Simulation summary

crystal & symmetry & theory & result \\
\hline
CoFeB & Fmmm & r2SCAN & ΔEf -0.21 eV per atom \\
MoHfAs & Pnma & r2SCAN & incompressibility 191 GPa \\